Crystal & Case & Method & Remark & Result \\
\hline
Mo at the symmetric [1$\bar{2}$10] tilt grain boundary with (10$\bar{1}$1) boundary plane in hcp Ru & one solute atom per 0.66 nm² & RPBE & only its sign in r2SCAN was checked against measurements & effect of solute on work of separation, per solute atom, Rice-Wang (positive = cohesion-enhancing, negative = embrittling), without solute rearrangement to other surface sites 0.38 eV \\
interstitial H at the coincidence interface of Pnma NiSi(010) with two sheets of graphene & one solute atom per 1.13 nm², matched at 4:21 surface cells, rotated by 12.6°, graphene strained by 2.4% and 1% & RPBE+D4 & the same calculation in r2SCAN missed its lab check; an idealized interface, with no sites tried inside the graphene & Rice-Wang change in work of separation per solute atom, solute on the NiSi fracture surface (negative if embrittling) -0.08 eV \\
Mg at the Σ13 (431)[-111] symmetric tilt grain boundary in bcc Mo & one solute atom per 1.01 nm² & r2SCAN & only its sign was checked against measurements & Rice-Wang change in work of separation per solute atom, solute at its most stable site on either fracture surface (negative if embrittling) -1.36 eV; change in work of separation per area, solute in the most favourable surface site on either side of the fracture -0.22 J/m² \\
Cl substituting for Co at the coincidence interface of Si-terminated CoSi2(111) with Ta-terminated WC-type TaN(0001) & one solute atom per 0.86 nm², matched at 7:12 surface cells, rotated by 10.9°, TaN strained by -2.2% and -2.2% & RPBE & the same calculation in r2SCAN missed its lab check; an idealized interface, with no sites tried inside the TaN; the conductor would break within itself first & Rice-Wang change in work of separation per solute atom, solute on the TaN fracture surface (negative if embrittling) -4.23 eV \\